{"formula": "BN", "sg": "F-43m", "case": "C on B's site next to O on N's site, charge 0", "xc": "r2SCAN", "remark": "such values missed their lab check, which had only other elements", "initial-state B 1s binding-energy shift from the perfect crystal (mean over 3 atoms 2.0 Å from the defect's centre) [eV]": 0.55, "initial-state B 1s binding-energy shift from the perfect crystal (mean over 3 atoms 3.2 Å from the defect's centre) [eV]": -0.20}